Simulation summary

Calculations on Rb3Ce3PuS8 in No. 166 with r2SCAN+rVV10 yield an average Bader volume per Rb atom of 28.7 Å3, an average Bader volume per Ce atom of 20.1 Å3, an average Bader volume per Pu atom of 20.1 Å3 and an average Bader volume per S atom of 34.5 Å3.